crystal  symmetry  theory  result
Mn2RhN  R-3m, rhombohedral  DFT-r2SCAN  permittivity at 633 nm (ε1) -4.8; permittivity at 633 nm (ε2) 18
C9H21AuBr5P  Cc, monoclinic  r2SCAN+rVV10  energy above hull 33 meV/atom; cohesive energy 3.81 eV/atom; density 2.89 g/cm³; formation energy with spin-orbit coupling -0.211 eV/atom
C6H8N2O2  P21/c, monoclinic  r2SCAN+rVV10  elastic constant (C46) 10.4 GPa
TiVO4  C2221, orthorhombic  r2SCAN+U  gap slope with pressure -21.0 meV/GPa; calculated gap slope with log volume 3.67 eV; calculated least direct gap slope with log volume 3.71 eV; log moment slope with log volume 0.54; hydrostatic bulk modulus 175 GPa
Ba2CoO4  P21/c, monoclinic  r2SCAN+U  shear modulus 31.3 GPa; Young's modulus 80.9 GPa; Poisson ratio 0.29; density 5.56 g/cm³; hydrostatic bulk modulus 61.5 GPa; universal anisotropy index 0.61
NbV2Al  P4/mmm, tetragonal  DFT-r2SCAN  formation energy -0.20 eV/atom
Au2PuCl6  C2/c  r2SCAN+rVV10  sizes of spin moments (with spin-orbit coupling, Pu) 3.76 μB; net spin moment (with spin-orbit coupling) 4.01 μB per formula unit
Ti3Cr8Al  R3m, rhombohedral  DFT-r2SCAN  resistivity times mean free path along worst axis 19.3 ×10⁻¹⁶ Ω m²